Simulation summary

diamond cubic Si (Fd-3m), C on Si's site next to interstitial Ni, charge 0; DFT (r2SCAN) (remark: such values missed their lab check; one k-point can split like atoms by about 0.3 eV; the frozen core may make Si's shifts 10 to 20% too large); initial-state Si 2p binding-energy shift from the perfect crystal (one atom 1.4 Å from the defect's centre) 0.66 eV; initial-state Si 2p binding-energy shift from the perfect crystal (one atom 1.9 Å from the defect's centre) 0.74 eV; initial-state Si 2p binding-energy shift from the perfect crystal (mean over 2 atoms 2.7 Å from the defect's centre) 0.08 eV; initial-state Si 2p binding-energy shift from the perfect crystal (mean over 2 atoms 3.1 Å from the defect's centre) 0.11 eV; initial-state Si 2p binding-energy shift from the perfect crystal (mean over 2 atoms 3.2 Å from the defect's centre) 0.58 eV; initial-state Si 2p binding-energy shift from the perfect crystal (mean over 2 atoms 3.3 Å from the defect's centre) 0.04 eV
amorphous In-Ga oxide (In:Ga = 1:2), O atom (bonded to 1 In and 2 Ga; 3.08 Å from the defect) at an O vacancy (charge 0; the missing O was bonded to 1 In and 3 Ga; nearest metals In at 1.8 Å, Ga at 1.9 Å, Ga at 2.3 Å, Ga at 2.3 Å and Ga at 3.2 Å); HSE06 on r2SCAN geometries (remark: such values missed their lab check; a learned potential made the glass); quadrupole coupling C_Q of ¹⁷O 5.81 MHz
Al-doped rutile TiO₂ with 2 Al replacing Ti and 1 O vacancy per 16 formula units, lowest arrangement found, (001) film at -2% biaxial strain, space group Fmm2, the ideal rutile cell's axes a ≤ b; DFT (LDA) (remark: not checked against measurements; the rutile cell can't hold a distortion that may lower it; functionals disagree on whether it's polar; undoped rutile TiO2 comes out much too soft; includes local shifts around the defects); mean polar displacement of Ti along a 0.031 Å; mean polar displacement of Ti along b 0.031 Å; mean polar displacement of Ti along c 0.000 Å
F_i defect in amorphous In-Ga-Zn oxide, cation ratio In:Ga:Zn = 1:3:2, fluoride site at q = -1, bond lengths F–Ga 1.93 Å and F–Zn 2.34 Å, EF at the CBM, referenced to ½F₂; HISS (remark: a learned potential made the glass; not checked against measurements; one site in one model); formation energy (charge -1) -4.14 eV
trimolybdenum silicide (Pm-3n), off-center H on the Si site; DFT (r2SCAN) (remark: not checked against measurements); formation energy relative to that of H's most stable site (extreme Mo-rich limit, where a native defect costs no energy) 0.21 eV; formation energy relative to that of H's most stable site (extreme Si-rich limit, where a native defect costs no energy) 3.14 eV; formation energy relative to that of H's most stable site (chemical potentials midway between their two extremes) 1.67 eV
MoNBr(ad) → MoBr(ad) + N(ad) on β-Mo₂N(001) (Mo/N-terminated); r2SCAN+rVV10//rev-vdW-DF2 (remark: this method puts whole depositions too far uphill); reaction energy (each species adsorbed separately) 0.63 eV
gas-phase reaction Zr(MeCp)2Me(OMe) → Zr(MeCp)2(OMe) + Me; a collision-limit estimate on ωB97M(2)//PBE0-D3(BJ) (remark: not checked against measurements); log10 of an upper bound on the high-pressure rate constant in s⁻¹ (200 °C) -9.4; log10 of an upper bound on the high-pressure rate constant in s⁻¹ (300 °C) -4.5; log10 of an upper bound on the high-pressure rate constant in s⁻¹ (400 °C) -1.2
an O vacancy in amorphous In-Zn oxide (In:Zn = 1:1), mean over O sites bonded to 3 In + 1 Zn; DFT (r2SCAN) (remark: a learned potential made the glass; not checked against measurements); energy relative to the average O site (charge +2) 0.03 eV
rutile TiO₂/GeO₂ (001) superlattice, period: 5 + 1 cation planes, stress: 0, space group: C2/m, axes: ideal rutile, a ≤ b; PBEsol on r2SCAN+rVV10 geometries (remark: this method missed its lab check); optical permittivity along a 6.73; optical permittivity along b 6.73; optical permittivity along c 8.00
surface obtained from bare a-InGaZnO₄ by exchanging 7.7 O per nm² for 2 F apiece, removal of one surface atom as InF3(g), cell area 1.16 nm²; r2SCAN+rVV10 (remark: not checked against measurements; a rebuilt layer, which a real surface needn't reach; an upper bound; one patch of a glass that a learned potential made); removal energy (at the easiest site found, with any ligands taken from the surface) 5.56 eV
amorphous SiO₂ with 4.1 OH groups/nm², C atom (in C6H16HfN2; bonded to 2 H, N and C; one of 2 alike) of the adsorbed product of the step O-H* + O-Hf(NEtMe)3* → (O)2Hf(NEtMe)2* + HNEtMe (earlier: Hf(NEtMe)4 binds at O-H and loses NEtMe as HNEtMe), θ = 0.69 nm⁻²; PBEsol ΔSCF on r2SCAN+rVV10 geometries (remark: its lab check passed, but had no case like this; one small patch, and a learned potential made the glass; the surface is metastable, as it has a lower form; the product may have lower forms); core-level C 1s binding energy (from the vacuum level of the adsorbate-free surface, calibrated to one measured line) 291.01 eV
the reaction SiI2N(C(CH3)(NCH(CH3)2))(CH(CH3)2)* → SiIN(C(CH3)(NCH(CH3)2))(CH(CH3)2)* + I* on Ni/Si-terminated NiSi(111); RPBE//rev-vdW-DF2 (remark: the saddle has no imaginary mode on a rigid slab; close to its periodic image, so may depend on the cell's size); activation barrier from the adsorbed reactant 0.10 eV
molybdenite (moly disulfide) (P6₃/mmc), Sn-for-Mo substitution; hybrid DFT (HSE06); distance from the Sn atom to its nearest neighbour, S (charge 0) 2.51 Å; displacement of the Sn atom from the lattice site (charge 0) 0.04 Å; distance from the Sn atom to its nearest neighbour, S (charge -1) 2.49 Å; displacement of the Sn atom from the lattice site (charge -1) 0.06 Å; distance from the Sn atom to its nearest neighbour, S (charge -2) 2.49 Å; displacement of the Sn atom from the lattice site (charge -2) 0.03 Å
Ge(100)-(2×1), with one OH and one H on each dimer, and every OH on the same side of the row, band of the twist of CH2 bonded to C and N (mixed with the rock of CH3 bonded to C; the lower in wavenumber of 2 such; 2 modes per cell) at the reacting site after the step O-H* + Hf(NEtMe)4 → O-Hf(NEtMe)3* + HNEtMe, 1.3 nm² cell; rev-vdW-DF2 (remark: the product may have lower forms); harmonic wavenumber (intensity-weighted mean) 1249 cm-1
oxygen vacancy in TiN(001)/m-ZrO₂(010)/TiN(001) stack with 5.5 extra O atoms per nm², 2.0 Å from the outermost electrode layer at interface 2, site with 1 Ti + 2 Zr nearest neighbours, areal density 9.2×10¹³ cm⁻²; hybrid DFT (HSE06) (remark: one site in one model; the defect moves or rebonds away from this site; includes a wider rearrangement of the stack; not checked against measurements); formation energy at the electrode's Fermi level (against O2 molecules) 2.65 eV; scavenging energy to move this site's O into the electrode (negative if favourable) (on an inner site of the electrode's N, which is pushed towards the interface or into it) 1.73 eV; scavenging energy to move this site's O into the electrode (negative if favourable) (in a vacancy of N that the electrode already has) -1.81 eV; energy to move this site's O to the nearer interface (negative if favourable) 1.04 eV
aqueous oxidation of the Si-Si bond of Si(SiH3)(CH3)(OH)-SiH3 (a cluster model of silicon with carbon) by peracetic acid, 3 additional explicit water molecules, 1 M etchant, stepwise oxidation; PBE0-D3(BJ)/SMD//B3LYP-D4 (remark: this method missed its lab check); Gibbs energy barrier at 25 °C (largest rise from the reactants or any minimum reached first) 100.7 kJ/mol; log10 of the Eyring rate per bond in s⁻¹ (25 °C, 1 mol/L of etchant) -4.9